First-principles data

bare C54-TiSi2(001), reaction C4H7O* → C3H7* + CO* at a full inhibitor layer of butanal (bound by butanal → C4H7O* + H*; 3.8 per nm²), 1.57 nm² cell
functional: RPBE//r2SCAN+rVV10
remark: r2SCAN+rVV10 missed its lab check on layers' densities and losses; the products may lie far above their lowest places; the slab has a lower form
reaction energy ΔE, products in the adsorbed state: 1.28 eV

a-Al2O3 with an OH site density of 7.2 sites/nm², reaction O-H* + Mo(NMe2)4 → O-Mo(NMe2)3* + HNMe2 (Mo(NMe2)4 = tetrakis(dimethylamido)molybdenum) at a full inhibitor layer of bis(dimethylamino)dimethylsilane (bound by SiMe2(NMe2)2 + H* → SiC4H12N* + C2H7N; 1.8 per nm²), less one molecule per cell,, lateral cell area: 1.11 nm²
functional: optB88-vdW//r2SCAN+rVV10
remark: not checked against measurements; one patch of a glass that a learned potential made; the slab has a lower form
adsorbed-product state energy with respect to the isolated reactants: -1.63 eV

conversion of the ring substituent C(CH2)(CH3) to C(CH)(CH3) in adsorbed cyclo[C(C(CH2)(CH3))CHCHC(CH3)(O)CHCH] by O*, with formation of OH*, on Ru(10-11)
functional: r2SCAN+rVV10//rev-vdW-DF2
remark: not checked against measurements
reaction energy with each species adsorbed separately: 0.35 eV

dissociation of Al(Me-amd)(C2H5)* into Al(Me-amd)* and C2H5* on Al/Ni-terminated NiAl(110), Me-amd: N,N'-dimethylacetamidinate
functional: rev-vdW-DF2
remark: this method puts whole depositions too far uphill
reaction energy with each species adsorbed separately: 0.62 eV

Pt(111) with 0.9×10¹⁴ F/cm² on its terrace, etch step *PtF + *F → PtF2(g) (the Pt is an adatom, and takes F from the terrace), lateral cell area of 1.07 nm²
functional: r2SCAN+rVV10
remark: not checked against measurements; its electronic state is in doubt; the open-shell product is less sure
energy change of reaction through to fully separated products: 2.89 eV
desorption energy of the gaseous product from its lowest adsorbed form found: 3.02 eV

methyl-terminated OSG (SiCOH) with Me/Si = 1.0 (Si22C22O33H66 cell), reaction Si-CH3 + HCl → Si-Cl + CH4 of one molecule with one Si-CH3 bond, attack on Si bonded to 2 O and 2 C, cleaving one 1.85 Å bond to C that carries 3 H and 1 Si, at 110°, 111° and 112° to that bond, site chosen for low product energy
functional: r2SCAN+rVV10
remark: this method missed its lab check on reaction energies; the glass is a bond-switching model
net reaction energy (zero at infinitely separated molecule and glass, byproduct evolved as free gas, exothermic negative): -1.25 eV

C2H5* dissociation to CH3CH* + H* at the (110) surface of molybdenum
functional: rev-vdW-DF2
remark: not checked against measurements
reaction energy with each species adsorbed separately: -0.35 eV

silicon (100) surface in the 2×1 reconstruction with one hydrogen atom at each end of every dimer, etch step (*O)(*Si)(*SiH)SiH + F2(g) → (*O)(*SiH)SiHF + *SiF (F2 breaking the Si-Si back bond; O inserted in one of its back bonds), periodic slab with a lateral area of 1.18 nm²
functional: RPBE//r2SCAN+rVV10
remark: not checked against measurements
ΔE_rxn from isolated reactants to product: -6.74 eV